## near-interface C_O plus H in an a-Al2O3/a-InGaZn4O7 stack, 0.3 Å into the amorphous Al2O3 from interface 1
HISS results
remark: one site in one model; the same calculation in HSE06 missed its lab check
defect level (+1/-1) above EV of a-InGaZn4O7: 2.83 eV